Calculated properties

Compound  Case  Method  Remark  Change in the vacuum energy level from the adsorbate-free to the adsorbate-covered surface [eV]
bare (10$\bar{1}$0) facet of hexagonal wurtzite ZnO  adsorbed product of the step GaMe3 → GaMe2* + Me*, adsorbed at a surface density of 0.75 × 10¹⁴ per cm²  r²SCAN on r²SCAN+rVV10 geometries  the product may have lower forms  -0.09